* GaS (space group No. 194): PBE+D3(BJ) compression modulus 71 GPa
* PtSSe (space group No. 2), ordered, space group P1̄, 54% unlike pairs: PBE+D3(BJ) formation enthalpy -0.4 eV/atom
* SrSnCSe (space group R3m), at 2 GPa: SCAN (remark: doubtful) DOS within ~0.2 eV of EF 0.207 states/eV per atom
* BaSrHf2O6 (space group Imm2), on the lattice of BaSrTi2O6: GGA-PBEsol (remark: without LO-TO splitting) highest Γ-point phonon frequency 949 cm-1
* ordered Zn₀.₅Hg₀.₅S (space group No. 115): SevenNet-0 (machine-learned potential) formation enthalpy -0.4 eV/atom
* Au₂BaSe₂ (space group No. 139): GGA-PBE (remark: without LO-TO splitting) highest Γ-point phonon frequency 139 cm-1
* HfZr2SnO8 (space group Amm2): HSE06@PBE calculated bandgap 4.6 eV
* Ga₇N₄P₃ (space group No. 160): GGA-PBEsol mean atomic volume 15 A^3/atom
* ordered W₀.₅Mo₀.₅SeTe (space group No. 156), under uniaxial strain of -0.8% in the [11̄00] direction: PBE+D3(BJ) (remark: without LO-TO splitting) highest Γ-point phonon frequency 321 cm-1
* HgO₆Pt₃ (space group No. 65): rSCAN calculated minimum direct band gap 0.338 eV
* BiSbSeTe₂ (space group No. 12), ordered, space group C2/m, 67% unlike pairs: r2SCAN+rVV10 (remark: doubtful: it includes the strain energy of another functional's geometry) formation enthalpy -0.3 eV/atom
* Cu₂S₃Sn (space group No. 8), Imm2 atomic arrangement: HSE03 calculated bandgap 0.3 eV